First-principles data

Q: What does HSE06-D3(BJ)//r2SCAN+rVV10 give for the reaction O-H* + MoO2Cl2 → O-MoO2Cl* + HCl at a full inhibitor layer of methanesulfonic acid (bound by MeSO3H + OH* → CH3SO3* + H2O; 3.6 per nm²) on a-Al2O3 with a surface OH coverage of 7.2 per nm² (A = 1.11 nm² per cell) (remark: not checked against measurements; one patch of a glass that a learned potential made; the slab has a lower form)?
A: The transition-state energy (relative to the separated reactants) is 1.06 eV, the activation barrier (from the adsorbed state) is 2.10 eV, the reaction energy (from the separated reactants to the adsorbed products) is 0.14 eV and the reaction energy (from the separated reactants to the separated products) is 0.35 eV.

Q: What does optB88-vdW//r2SCAN+rVV10 give for the reaction [C6H5N]H* + MoCp2H2 → [C6H5N]MoH(C5H5)2* + H2 (MoCp2H2 = bis(cyclopentadienyl)dihydridomolybdenum) at a full inhibitor layer of aniline (bound by aniline → C6H6N* + ½ H2; 4.5 per nm²), less one molecule per cell, on clean TiN (100) facet (A = 1.78 nm² per cell) (remark: not checked against measurements; a higher saddle may lie on the way; a spectator ligand has slipped on or left its metal; an unconfirmed saddle)?
A: The transition-state energy (relative to the separated reactants) is 2.94 eV and the activation barrier (from the adsorbed state) is 3.65 eV.

Q: What does r2SCAN+rVV10 give for the reaction HfCp2Cl2 → C10H9Cl2Hf* + H* (by C-H scission; HfCp2Cl2 = dichlorobis(cyclopentadienyl)hafnium) at a full inhibitor layer of butanethiol (bound by BuSH → C4H9* + S* + ½ H2; 2.7 per nm²) on bare W(110) surface (A = 1.48 nm² per cell) (remark: not checked against measurements; the inhibitors move aside, over an unknown barrier)?
A: The transition-state energy (relative to the separated reactants) is 1.01 eV, the activation barrier (from the adsorbed state) is 1.91 eV, the shift of the transition-state energy by the inhibitor (inhibited less uninhibited surface, each at its best site) is 3.34 eV and the reaction energy (from the separated reactants to the adsorbed products) is 0.22 eV.

Task: estimate the r2SCAN on r2SCAN+rVV10 geometries result for the reaction B-N + HF → B-F + H-N of one molecule with one B-N bond in sp²-bonded amorphous phase of BN (breaking one 1.46 Å bond, chosen for its low saddle-point energy, between an attacked B with 3 N ligands and a leaving N linking 3 B at 95° and 139° to the bond) (remark: barely checked against measurements; the glass is a bond-switching model; probably about 0.2 eV too low, to judge by coupled cluster on molecules; the highest of 2 saddles).
Answer: transition-state energy (relative to the free gas and the empty glass) -0.45 eV

Q: What does r2SCAN+rVV10 give for the reaction O-[C3H9Si]* + Hf(NMe2)4 → O-Hf(NMe2)3* + [C3H9Si]NMe2 (Hf(NMe2)4 = tetrakis(dimethylamido)hafnium) at a full inhibitor layer of (dimethylamino)trimethylsilane (bound by SiMe3(NMe2) + H* → SiC3H9* + C2H7N; 3.4 per nm²) on amorphous TiO2 with 4.1 OH per nm² (1.46 nm² cell) (remark: not checked against measurements; from a constrained structure, not a true saddle; one patch of a glass that a learned potential made)?
A: The transition-state energy (relative to the separated reactants) is 0.66 eV and the activation barrier (from the adsorbed state) is 1.30 eV.

Task: estimate the optB88-vdW//r2SCAN+rVV10 result for the reaction Hf(NMe2)4 → Hf(NMe2)3* + NMe2* (Hf(NMe2)4 = tetrakis(dimethylamido)hafnium) at a full inhibitor layer of acetylacetone (enol) (bound by Hacac → C5H7O2* + ½ H2; 3.3 per nm²) on bare Mo(110) (1.54 nm² cell) (remark: not checked against measurements; from a constrained structure, not a true saddle; the inhibitors move aside, over an unknown barrier).
Answer: transition-state energy (relative to the separated reactants) 4.15 eV, activation barrier (from the adsorbed state) 5.08 eV and shift of the transition-state energy by the inhibitor (inhibited less uninhibited surface, each at its best site) 6.90 eV

Q: What does rev-vdW-DF2//r2SCAN+rVV10 give for the reaction [C2H3O2]* + Ru(tmm)(CO)3 → [C2H3O2]Ru(tmm)(CO)2* + CO (Ru(tmm)(CO)3 = tricarbonyl(trimethylenemethane)ruthenium) at a full inhibitor layer of acetic acid (bound by AcOH + OH* → C2H3O2* + H2O; 5.6 per nm²), less one molecule per cell, on Cu2O(100) with bridging OH at an areal density of 5.6/nm², standing in for copper's native oxide (A = 1.43 nm² per cell) (remark: not checked against measurements; an unconfirmed saddle)?
A: The transition-state energy (relative to the separated reactants) is 1.53 eV and the activation barrier (from the adsorbed state) is 2.09 eV.

Task: estimate the r2SCAN on r2SCAN+rVV10 geometries result for the reaction Si-O + H2O → Si-OH + H-O of one molecule with one Si-O bond in borosilicate glass (BSG) with 4 B atoms per 15 Si atoms (Si30B8O72 cell) (attack at the Si of one SiO4 unit, 1.63 Å bond taken as typical, leaving O shared by 2 Si with a bridging angle of 140°) (remark: barely checked against measurements; the glass is a bond-switching model; probably about 0.2 eV too low, to judge by coupled cluster on molecules).
Answer: transition-state energy (relative to the free gas and the empty glass) 1.46 eV and activation barrier (from the molecule's lowest state beside the bond) 1.78 eV